Calculated properties

mBEEF gives PdAg4Zn4 in I4/mmm an electronic DOS in a window of about ±0.2 eV centered on the Fermi energy of 0.301 states/eV per atom. HSE06 predicts that Fe2Pt3Co2 in C2/m (remark: doubtful: the cell isn't fully relaxed) has an electronic DOS in a window of about ±0.2 eV centered on the Fermi energy of 0.314 states/eV per atom, a spin polarization P close to the Fermi level of -28.74 % and a maximum atom-resolved spin moment of 3.408 μ_B. HSE12 predicts that PtSn4 in Ccce (-0.5% uniaxial strain along [100]) has an electronic DOS in a window of about ±0.2 eV centered on the Fermi energy of 0.210 states/eV per atom, a strain-induced change in total energy of 0.300 meV atom⁻¹ and a uniaxial tensile stress (negative in compression) of -0.716 GPa. r2SCAN+rVV10+SOC gives UCoGa5 in P4/mmm (+1.5% biaxial strain in the (001) plane) an electronic DOS in a window of about ±0.2 eV centered on the Fermi energy of 0.643 states/eV per atom, a strain-induced change in total energy of 5.183 meV atom⁻¹ and a half-trace of the in-plane stress tensor (compression negative) of 3.228 GPa.